Calculated properties

| formula | symmetry | system | method | result |
|---|---|---|---|---|
| lithium barium copper arsenide (LiBa2CuAs2) | #187 | - | N12 | calculated energy band gap 0.4 eV |
| Co7Ni intermetallic | #187 | - | DFT-PBEsol | calculated energy band gap 0.0 eV |
| Sn2TiS2Se4 | #164 | - | rev-vdW-DF2 | average volume per atom 24 Å^3/atom |
| orthorhombic CaZrO3 | - | pressurized to 8 GPa | evGW0@r2SCAN | calculated direct gap E_g,dir 6.188 eV |